Simulation summary

1. Rb4As2S5 (space group Cm): r²SCAN+rVV10 shortest As–S bond length 2.22 Å, shortest Rb–S bond length 3.22 Å
2. SiBCNH3Cl5 (space group P21/m): r²SCAN+rVV10 electron density-of-states effective mass 5.9 m_0, electron effective density of states (Nc) at 300 K 3.6e+20 cm^-3, CB1–CB2 separation 0.06 eV, effective mass of holes 3.9 m_0, density of states effective mass of holes 4.7 m_0, valence band effective density of states Nv at 300 K 2.6e+20 cm^-3
3. Cs3TlNp2O9 (space group P-3m1): r²SCAN hull distance 119 meV per atom, cohesive energy 4.88 eV atom⁻¹, theoretical density 7.20 g/cm3, E_form (SOC) -2.348 eV atom⁻¹
4. MnCuSb2 (space group P-3m1), 121Sb Mössbauer spectrum: r²SCAN δIS (Sb, rel. to InSb) -0.56 mm/s, signed quadrupole coupling constant (QCC) of Sb -4.27 mm/s, zz component of the Sb electric-field-gradient tensor in its principal axis system 9.74 ×10²¹ V/m², Sb-site field-gradient asymmetry parameter 0.00